First-principles data

compound & system & functional & remark & result \\
\hline
a-InGaZnO (In:Ga:Zn = 10:1:1) & In atom (bonded to 6 O; to 5 O without the defect; 2.60 Å from the defect) at interstitial H (charge -1; as a hydroxyl; nearest metals In at 2.5 Å, In at 2.6 Å, In at 2.8 Å, In at 2.8 Å and Zn at 3.4 Å) & HSE06 on r2SCAN geometries & such values missed their lab check, which had only other elements; a learned potential made the glass; it may ionize in a larger cell; metals trap two of the electrons, and in HSE06 such forms are almost never as stable as charge +1 & QCC C_Q for In-115 -357 MHz \\
a-InGaO (In:Ga = 3:1) & In atom (bonded to 5 O; 3.69 Å from the defect) at an O vacancy (charge 0; the missing O was bonded to 3 In; nearest metals In at 1.7 Å, In at 2.0 Å, In at 2.1 Å, In at 3.7 Å and In at 3.7 Å) & HSE06 on r2SCAN geometries & such values missed their lab check, which had only other elements; a learned potential made the glass; the structure isn't a minimum in HSE06; it may ionize in a larger cell & QCC C_Q for In-115 -271 MHz \\
a-InGaZnO (In:Ga:Zn = 2:2:1) & In atom (bonded to 6 O at 2.10 to 2.35 Å), pristine, quenched model 1 & r2SCAN & such values missed their lab check, which had only other elements; a learned potential made the glass; the sign means little, as η is near 1 & QCC C_Q for In-115 133 MHz; asymmetry parameter η of the electric field gradient tensor 1 \\
a-InGaZnO (In:Ga:Zn = 2:1:1) & In atom (bonded to 4 O; to 5 O without the defect; 2.68 Å from the defect) at an O vacancy (charge 0; the missing O was bonded to 4 In; nearest metals In at 1.7 Å, In at 1.9 Å, In at 2.4 Å, In at 2.7 Å and In at 3.6 Å) & r2SCAN & such values missed their lab check, which had only other elements; a learned potential made the glass & QCC C_Q for In-115 -242 MHz; asymmetry parameter η of the electric field gradient tensor 0.25 \\
amorphous In2O3 & In atom (bonded to 6 O at 2.08 to 2.37 Å), defect-free, quenched sample 2 & HSE06 on r2SCAN geometries & such values missed their lab check, which had only other elements; a learned potential made the glass & QCC C_Q for In-115 -244 MHz \\
non-crystalline InGaZnO4 formed by cooling at 270 kelvin per picosecond & In atom (bonded to 5 O; 3.91 Å from the defect) at an O vacancy holding one H (charge -1; as H on metal; the missing O was bonded to 1 In, 1 Ga and 1 Zn; nearest metals Zn at 1.5 Å, Ga at 2.0 Å, In at 2.8 Å, In at 3.2 Å and Ga at 3.3 Å) & r2SCAN & such values missed their lab check, which had only other elements; a learned potential made the glass; it may ionize in a larger cell; metals trap two of the electrons, and in HSE06 such forms are almost never as stable as charge +1 & QCC C_Q for In-115 -250 MHz; asymmetry parameter η of the electric field gradient tensor 0.60 \\
a-InGaZnO (In:Ga:Zn = 2:1:2) & In atom (bonded to 6 O; 2.66 Å from the defect) at interstitial H (charge +1; as a hydroxyl; nearest metals Ga at 2.4 Å, In at 2.4 Å, In at 2.7 Å, Zn at 2.8 Å and Zn at 3.0 Å) & LAK on r2SCAN geometries & such values missed their lab check, which had only other elements; a learned potential made the glass; the sign means little, as η is near 1 & QCC C_Q for In-115 -137 MHz \\
a-InGaZnO (In:Ga:Zn = 4:2:3) & In atom (bonded to 5 O; 2.57 Å from the defect) at an O vacancy holding two H (charge +2; as one H on metal and a hydroxyl; the missing O was bonded to 3 In; nearest metals In at 2.0 Å, In at 2.2 Å, In at 2.2 Å, Ga at 3.0 Å and Zn at 3.1 Å) & LAK on r2SCAN geometries & such values missed their lab check, which had only other elements; a learned potential made the glass & QCC C_Q for In-115 -225 MHz \\
a-InGaO (In:Ga = 1:1) & In atom (bonded to 5 O; 3.85 Å from the defect) at interstitial H (charge -1; as H on metal; nearest metals Ga at 1.6 Å, Ga at 2.0 Å, Ga at 2.8 Å, In at 3.2 Å and In at 3.2 Å) & HSE06 on r2SCAN geometries & such values missed their lab check, which had only other elements; a learned potential made the glass; usually not the lowest form at this charge & QCC C_Q for In-115 351 MHz \\
amorphous In-Ga-Zn oxide (In:Ga:Zn = 3:1:2) & In atom (bonded to 6 O; 3.46 Å from the defect) at an O vacancy holding one H (charge -1; as H on metal; the missing O was bonded to 3 In and 1 Zn; nearest metals Zn at 1.7 Å, In at 2.1 Å, In at 2.4 Å, In at 2.5 Å and In at 3.5 Å) & HSE06 on r2SCAN geometries & such values missed their lab check, which had only other elements; a learned potential made the glass; it may ionize in a larger cell; metals trap two of the electrons, and in HSE06 such forms are almost never as stable as charge +1 & QCC C_Q for In-115 258 MHz \\
a-InGaZnO (In:Ga:Zn = 3:1:1) & In atom (bonded to 6 O at 2.11 to 2.23 Å), pristine, quenched model 4 & r2SCAN with semicore states & such values missed their lab check, which had only other elements; a learned potential made the glass & QCC C_Q for In-115 182 MHz \\
a-InGaZnO (In:Ga:Zn = 4:1:1) & In atom (bonded to 4 O; to 5 O without the defect; 2.38 Å from the defect) at an O vacancy (charge 0; the missing O was bonded to 2 In, 1 Ga and 1 Zn; nearest metals Ga at 1.3 Å, In at 2.0 Å, In at 2.4 Å, Zn at 2.5 Å and In at 3.5 Å) & r2SCAN & such values missed their lab check, which had only other elements; a learned potential made the glass & QCC C_Q for In-115 302 MHz; asymmetry parameter η of the electric field gradient tensor 0.37 \\
a-InZnO (In:Zn = 1:1) & In atom (bonded to 5 O; 3.76 Å from the defect) at an O vacancy (charge +2; the missing O was bonded to 4 In; nearest metals In at 2.1 Å, In at 2.3 Å, In at 2.3 Å, In at 2.6 Å and Zn at 3.0 Å) & r2SCAN & such values missed their lab check, which had only other elements; a learned potential made the glass & QCC C_Q for In-115 -194 MHz; asymmetry parameter η of the electric field gradient tensor 0.76 \\
a-InGaZnO (In:Ga:Zn = 1:3:2) & In atom (bonded to 5 O; 3.88 Å from the defect) at an O vacancy holding two H (charge +2; as one H on metal and a hydroxyl; the missing O was bonded to 2 In, 1 Ga and 1 Zn; nearest metals Ga at 1.7 Å, In at 2.2 Å, Zn at 2.6 Å, In at 2.7 Å and Ga at 3.7 Å) & LAK on r2SCAN geometries & such values missed their lab check, which had only other elements; a learned potential made the glass & QCC C_Q for In-115 -251 MHz \\
a-InGaZnO (In:Ga:Zn = 1:1:2) & In atom (bonded to 5 O; 3.91 Å from the defect) at interstitial H (charge -1; as H on metal; nearest metals Zn at 1.6 Å, Zn at 1.9 Å, Zn at 2.6 Å, Ga at 2.8 Å and Zn at 3.2 Å) & r2SCAN & such values missed their lab check, which had only other elements; a learned potential made the glass; usually not the lowest form at this charge & QCC C_Q for In-115 -115 MHz; asymmetry parameter η of the electric field gradient tensor 0.29 \\